DFT results

Task: estimate the PBEsol result for Si5 Zn3 [#166].
Answer: softest optical mode frequency at q = 0 (negative if unstable) -90.03 cm⁻¹

Task: estimate the r2SCAN+SOC result for ordered Mg0.25Cd0.75Te [#12].
Answer: density of electronic states g(E) within roughly 0.2 eV on either side of the Fermi level 0.131 states/eV per atom